Calculated properties

## Nb7Pt (R-3m)
r²SCAN results
d_NN(Nb–Pt): 2.71 Å
Nb–Nb nearest-neighbor distance: 2.79 Å